Calculated properties

At the r2SCAN ΔSCF on r2SCAN+rVV10 geometries level, a surface Ru atom (bonded to 6 Al and 4 Ru, and to Mo of the adsorbate; 0.3 Å below the adsorbate-free surface's top heavy atom) beside intact adsorbed MoF6 on clean (110) surface of RuAl (areal coverage of 1.00 per square nanometer) (remark: its lab check passed, but had no case like this; partly dissociated, with a bond stretched by over 18%; at best metastable, as a reacted form is lower) shows a ruthenium 3d5/2 core-electron binding energy shift (ΔCEBE) from the same level in the substrate of 0.56 eV, a Ru 3d5/2 XPS shift due to initial-state effects, measured from the substrate's own peak of 0.48 eV and a final-state contribution to the Ru 3d5/2 core-level shift relative to the substrate peak of 0.08 eV.